DFT results

We ran r2SCAN+rVV10 on Cl6 Ga2 Na1 Sc1 (P21/c, #14) and found that its enthalpy of formation is -1.75 eV/atom.
We ran r2SCAN+U on Li2 Ni1 O7 P2 (P21, #4) and found that its enthalpy of formation is -2.38 eV/atom.
When La4Bi2N (P21/m) is calculated with r2SCAN+rVV10, the enthalpy of formation is -1.19 eV/atom.
When Mg15 V1 (P-6m2, #187) is calculated with r2SCAN, the enthalpy of formation is 0.04 eV/atom.